DFT results

Q: What does HSE06 on r²SCAN geometries give for an O atom (bonded to 1 In, 1 Ga and 1 Zn; 3.04 Å from the defect) at an O vacancy holding two H (charge +2; as one H on metal and a hydroxyl; the missing O was bonded to 2 In and 1 Zn; nearest metals In at 2.1 Å, In at 2.1 Å, Zn at 2.6 Å, Zn at 3.6 Å and Zn at 3.6 Å) in amorphous InGaZnO4 of low density (5.53 g/cm³) (remark: such values missed their lab check; a learned potential made the glass)?
A: The nuclear quadrupole coupling constant C_Q of ¹⁷O is 5.97 MHz.